1. copper dialuminide (I4/mcm, #140), suspended (110)-oriented film, 3.11 nm in thickness,, 29 atomic planes, both surfaces truncated at the Al plane 1.35 Å above the next Al plane, ordered array of 4.9 H adatoms per nm² on the upper surface: DFT-r2SCAN z(H) − z(highest film atom) 1.04 angstrom, closest contact distance from adsorbed hydrogen to any aluminum atom 1.78 angstrom